Computed values

r2SCAN run on MnIrGe (P-62m, #189) finished: enthalpy of formation = -0.4 eV/atom
r2SCAN run on Y3Pt7Au2 (R-3m) finished: enthalpy of formation = -0.9 eV/atom
r2SCAN run on Fe6AlGe (Cmmm, #65) finished: enthalpy of formation = -0.1 eV/atom
r2SCAN+U+rVV10 run on Cu2AsCl6 (C2/c, #15) finished: enthalpy of formation = -0.7 eV/atom
r2SCAN run on ScCuAl5 (P4/mmm) finished: enthalpy of formation = -0.3 eV/atom
r2SCAN run on Ni2ZnIn (Fm-3m, #225) finished: enthalpy of formation = -0.2 eV/atom
r2SCAN+U run on MnVO(PO4) (P-1, #2) finished: enthalpy of formation = -2.4 eV/atom
r2SCAN run on CuCm4O7 (C2/m, #12) finished: enthalpy of formation = -3.0 eV/atom